Computed values

compound  space group  system  theory  remark  result  lab value
HfZrTi₆Mn₄  I4/mmm  -  DFT (LDA)  doubtful: it includes the strain energy of another functional's geometry  enthalpy of formation -0.16 eV/atom  -
TaMoN  Cm  (0 1 0) surface plane, 7.3 Å film  PET-OMAD-S (machine-learned potential)  -  E_surf 2.96 J/m^2  -
MgGaSnN₃  Cc  neutral N vacancy defect (v_N) (next to 2 Ga, 1 Mg and 1 Sn), 36-atom cell, from the pure elements  DFT (r2SCAN)  -  formation enthalpy 3.13 eV  -
Sr2CuP2O8  C2/m  -  PBEsol+DMFT  not the ground state  highest long-lived on-site d-electron moment in the paramagnetic (PM) phase 0.853 μ_B; largest equal-time local magnetic moment of any d shell 0.935 μ_B  -
MnRh6Cd5  Cmmm  -  PET-OMat-S (machine-learned potential)  -  enthalpy of formation -0.05 eV/atom  -
PdBr₃  C2/m  ultrathin sheet, 3 layers  r2SCAN+D3(BJ)  -  theoretical E_gap 0.00 eV  -
WInO₄  P2₁/c  (0 0 1) surface plane, 10.6 Å film  HSE12s+SOC  -  theoretical direct gap E_g,dir 2.218 eV  -
TlCuZrSe₃  Cmcm  (1 1 0) surface plane, 3.7 Å film  DFT (LDA)  doubtful: it includes the strain energy of another functional's geometry  E_surf 0.82 J/m^2  -
Cd₄HgO₅  C2/m  Cl replacing O (Cl_O) (next to 6 Cd), 1 in 15  DFT (r2SCAN)  -  substitution energy E_sub 1.10 eV  -
Zr₂IrP  P2₁/m  (0 1 0) surface plane, 7.6 Å film  hybrid DFT (HSE06)  doubtful: it includes the strain energy of another functional's geometry  E_surf 1.99 J/m^2  -
BaFe₂H₆  P6/mmm  (10-11) surface plane, 12.3 Å film  DFT-PBEsol  -  magnetization M 0.54 μB/atom  -
YbPd₄Pt  Cmmm  -  DFT (r2SCAN)  doubtful: the cell and its end members may not have kept one structure  formation energy referenced to the P6/mmm phases of YbPt₅ and YbPd₅ -15.86 meV atom⁻¹  -
SiO₂  C2/c  vanadium replacing Si (site 2 of 2), 1 in 18  hybrid DFT (HSE06)  -  theoretical widest DOS gap near the Fermi level E_F 2.994 eV; theoretical E_LUMO − E_HOMO 2.994 eV; net spin magnetic moment per cell 1 μ_B; highest spin magnetic moment among all atomic sites 0.786 μ_B  undoped SiO2 (phase not stated): band gap 9.0 eV (indirect)
CaPtAl₄  P2₁/m  Zn replacing Al (Zn_Al) (4-fold site), 1 in 16  WC  -  N(E) within ~0.4 eV of E_F 0.333 states/eV per atom  -
Ti₂SiGe₃  C2  -  DFT-PBEsol  -  enthalpy of formation -0.55 eV/atom  -
TiPt₄Se₈Te₂  P3m1  neutral Cu interstitial defect (Cuᵢ), 45-atom cell  HSE06+D3(BJ)  -  net spin magnetic moment per cell 0.999 μ_B; highest spin magnetic moment among all atomic sites 0.381 μ_B  -
MgLa2ZrO6  P21/c  -  HISS+SOC  -  theoretical direct gap E_g,dir 6.814 eV  -
Ti₃Ni  Pm-3n  Hf replacing Ti (Hf_Ti), 1 in 24  HISS  -  N(E) within ~0.4 eV of E_F 0.759 states/eV per atom  -
SrMgSe₂  R-3m  (10-10) surface plane, 9.5 Å film  PET-MAD-S 1.6 (machine-learned potential)  doubtful: the cells may differ in a second way, such as a distortion that only some of them made, so their differences needn't come from the stated change  E_surf 0.83 J/m^2  -
La₂FeGaC  P4/mmm  -  r2SCAN+rVV10  -  N(E) within ~0.4 eV of E_F 0.732 states/eV per atom; spin polarisation near the Fermi level -6.10 %; highest spin magnetic moment among all atomic sites 1.924 μ_B  -
AuCuSn2  P-3m1  (10-10) surface, 7.3 Å film  DFT (LDA)  -  theoretical E_gap 0.00 eV  -
MnBr₂  P6₃mc  ultrathin sheet, 2 layers  EV93  -  IP 5.70 eV  -
CaPtAl₃  Fmm2  -  hybrid DFT (HSE06)  -  N(E) within ~0.4 eV of E_F 0.367 states/eV per atom; shear modulus (VRH average) 34.65 GPa; Hill-averaged Young's modulus 91.32 GPa; Poisson's ratio ν_H in the Hill approximation 0.318; speed of sound (longitudinal, polycrystalline) 4.934 km/s; speed of sound (shear waves, polycrystal) 2.550 km/s  -
TiV3O8  Pm  -  hybrid DFT (HSE06)  doubtful  theoretical widest DOS gap near the Fermi level E_F 2.255 eV  -